Computed values

a-La₀.₃₁Ti₀.₃Ta₀.₂₈W₀.₁₁O₂.₀₉₅ / r2SCAN (remark: a learned potential made the glass) / zero-frequency dielectric constant: 24.007
a-C₀.₆₁Si₀.₃₃H₀.₀₆ (mass density 2.788 g cm⁻³) / r2SCAN (remark: a learned potential made the glass) / zero-frequency dielectric constant: 13.969
amorphous Ti66Ga34 oxide / r2SCAN (remark: a learned potential made the glass) / zero-frequency dielectric constant: 23.021
a-Hf₀.₅₁Si₀.₃₃Mg₀.₁₆O₁.₈₄ / r2SCAN (remark: a learned potential made the glass) / zero-frequency dielectric constant: 11.725